Calculated properties

| Compound | Symmetry | Theory | Remark | Result |
|---|---|---|---|---|
| Ta2O5 (100) (B-type pentoxide type) covered by Pt3Sn (111) | - | r2SCAN+rVV10 | this method failed a lab check: a work of adhesion's change between two substrates | interface separation energy 1.00 J m-2; work of adhesion (limited to the metal's work of cohesion) 1.00 J m-2; θ_c 114 deg |
| F-43m ScNiSb(110) on Ia-3 Mg3P2(110) | - | r2SCAN+rVV10 with HSE06 band edges | - | valence band offset ΔE_v (positive if lower in Mg3P2) 2.22 eV; conduction band offset ΔE_c (positive if lower in Mg3P2) 0.347 eV |
| rubidium fluorosulfite | P21/m, #11 | r2SCAN+rVV10 | - | bulk modulus 21 GPa |
| Y4GeN3 | P63/mmc, #194 | r2SCAN | - | bulk modulus 133 GPa |
| TaC (100) (Fm-3m) deposited on BiOCl (001) (P4/nmm) | - | r2SCAN+rVV10 | this method failed a lab check: work of separation | work of separation per unit area 0.468 J m-2 |
| KN3 (001) (I4/mcm) grown on BaSnO3 (100) (Pm-3m) | - | r2SCAN+rVV10 with HSE06 band edges | - | valence band offset ΔE_v (positive if lower in BaSnO3) 1.64 eV; conduction band offset ΔE_c (positive if lower in BaSnO3) 4.58 eV |
| CaO2H2 (0001) (P-3m1) deposited on HgI2 (001) (P42/nmc) | - | r2SCAN+rVV10 | - | work of separation per unit area 0.183 J m-2; shortest interatomic distance across the interface 2.82 Å; dipole-induced potential shift at the interface -0.198 eV |
| La2SiO5 (10-1) (P21/c) grown on KF (100) (Fm-3m) | - | r2SCAN+rVV10 with HSE06 band edges | - | valence band offset ΔE_v (positive if lower in KF) 2.76 eV; conduction band offset ΔE_c (positive if lower in KF) 0.605 eV |
| V8N (100) (P42/mnm) deposited on Sr3BiN (110) (Pm-3m) | - | r2SCAN+rVV10 with HSE06 band edges | this method failed a lab check: a barrier's change between two metals on one substrate | n-type Schottky barrier height 0.0444 eV |
| InP (111)B (F-43m) grown on Bi2GeTe4 (0001) (R-3m) | - | r2SCAN+rVV10 with HSE06 band edges | - | valence band offset ΔE_v (positive if lower in Bi2GeTe4) 0.522 eV; conduction band offset ΔE_c (positive if lower in Bi2GeTe4) 1.56 eV |
| W (110) (Im-3m) deposited on CaSnO3 (010) (Pnma), coincidence cell 3 | - | r2SCAN+rVV10 with HSE06 band edges | this method failed a lab check: a barrier's change between two metals on one substrate | n-type Schottky barrier height 0.978 eV; p-type Schottky barrier height 3.23 eV |
| Sc5Ge3 (10-11) (P63/mcm) deposited on SnS (100) (Pnma) | - | r2SCAN+rVV10 | - | shortest interatomic distance across the interface 2.53 Å; dipole-induced potential shift at the interface -0.177 eV |